At the r2SCAN+U+rVV10 level, AgVCl5 in C2/c shows a total magnetic moment per atom of 0.14 μB/atom. According to r2SCAN+U+rVV10, MnGe₂Cl₆ in C2/m, #12 has a total magnetic moment per atom of 0.00 μB/atom. At the r²SCAN level, ScCo₂As₂ in P4/nmm, #129 shows a total magnetic moment per atom of 0.14 μB/atom. According to r²SCAN, Ta5VRu4 in P4/mmm has a total magnetic moment per atom of 0.08 μB/atom. At the r²SCAN level, Sc4Co2RuSn in R-3m shows a total magnetic moment per atom of 0.00 μB/atom. According to r²SCAN, Ni₆PdCu₅ in Immm, #71 has a total magnetic moment per atom of 0.27 μB/atom. At the r²SCAN level, CeRh₃B in Pm3̄m, #221 shows a total magnetic moment per atom of 0.03 μB/atom. At the r²SCAN level, Ti₁₁Rh₄Pd₉ in Cmmm, #65 shows a total magnetic moment per atom of 0.00 μB/atom. According to r²SCAN, NaCu₃F₇ in C2/c, #15 has a total magnetic moment per atom of 0.00 μB/atom. According to r²SCAN, TiCr₆P₄ in P6̄m2, #187 has a total magnetic moment per atom of 0.00 μB/atom. According to r²SCAN, CdPuO₄ in Cmmm, #65 has a total magnetic moment per atom of 0.00 μB/atom. According to r2SCAN+U+rVV10, Cu₂GaCl₆ in C2/m, #12 has a total magnetic moment per atom of 0.00 μB/atom. According to r²SCAN, FePt₂Cu in Pmmm, #47 has a total magnetic moment per atom of 1.01 μB/atom. According to r²SCAN, Co₂Ni₅ in C2/c, #15 has a total magnetic moment per atom of 1.06 μB/atom. According to r²SCAN, KGeF₆ in R3̄m, #166 has a total magnetic moment per atom of 0.12 μB/atom. At the r²SCAN level, Pd₁₃Au₃ in Amm2, #38 shows a total magnetic moment per atom of 0.25 μB/atom.